Calculated properties

Task: estimate the rev-vdW-DF2 result for an ordered monolayer of the carboxylic acid C7H6O2 (R-COOH → RCOO* + H*, R = phenyl, H* on a surface anion) on uncoated rutile-phase GeO₂(110) (2.8 molecules per nm², 1 per cell) (remark: not checked against measurements; sensitive to the slab's thickness).
Answer: energy change per molecule on reaction of the gas with the uncoated surface (negative if energy is released) -2.19 eV and grafting energy per unit area from the vapour onto the ungrafted surface (negative = favourable) -6.1 eV/nm²

Task: estimate the BEEF-vdW on rev-vdW-DF2 geometries result for an ordered monolayer of the carboxylic acid C7H5F9O2 (R-COOH → RCOO* + ½ H2, R = 1H,1H,2H,2H-perfluorohexyl) on bare RuAl(110) (2.66 molecules per nm², 1 per cell) (remark: not checked against measurements; r2SCAN+rVV10's magnetism here may be an artefact).
Answer: energy change per molecule on reaction of the gas with the uncoated surface (negative if energy is released) -1.37 eV and substrate work function before coating 4.91 eV